DFT results

* Na₂MgSiSe₄ (No. 121): N12 electron band mass 0.20 m0
* V₂Cr₃ intermetallic (No. 139), +0.5% (110) biaxial strain: MS0 volume per atom 11.9 Å³/atom
* scandium magnesium aluminum oxide (ScMg₃AlO₆) (No. 160): DFT-HSE06 calculated Eg^dir 5.442 eV, direction-averaged hole mass mh (harmonic mean) 1.270 m0
* ScTiAu₂ intermetallic (No. 123): v2-sregTM calculated energy band gap 0.00 eV
* barium zirconium vanadium oxide (BaZrV₂O₈) (No. 164): HISS+SOC calculated energy band gap 5.45 eV
* CdHg₂SeTe₂ (No. 119): PET-OMAD-S (machine-learned potential) volume per atom 32.5 Å³/atom
* SrNiAu2 (R3m): N12 ΔHf -0.23 eV/atom
* sodium palladium hydride (Na₂PdH₆) (No. 225), +2% strain applied along the [001] axis: optB88-vdW volume per atom 10.9 Å³/atom